Q: What does DFT (LDA) give for a neutral native selenium interstitial (Seᵢ) in SnSSe [P6₃mc] (relative to the pure elements, supercell of 24 atoms) (remark: doubtful)?
A: The formation energy is 1.26 eV.

Task: estimate the r2SCAN+D3(BJ)-ATM result for a neutral O interstitial in SrAsH [R3m] (48-atom cell, from the pure elements).
Answer: formation energy -2.28 eV

Task: estimate the r2SCAN+D3(BJ)-ATM result for the neutral oxygen interstitial (Oᵢ) in Sn₉Y₂Mg [P4/mmm] (relative to the pure elements, supercell of 24 atoms).
Answer: formation energy -2.52 eV

Task: estimate the OFR2 result for a neutral Ga-on-Sb antisite (site 3 of 8) in GaAl7Sb8 [Cm] (32-atom cell, from the pure elements) (remark: doubtful: it includes the strain energy of another functional's geometry).
Answer: formation energy 1.88 eV